First-principles data

When a surface F atom (bonded to 2 Sn; 0.8 Å below the surface's top heavy atom; one of 6 alike) of fluorinated rutile SnO2(110), with 4.7 terminal F and 4.7 bridging F per nm² is calculated with r²SCAN+rVV10, the F–Sn bond length is 2.08 angstrom.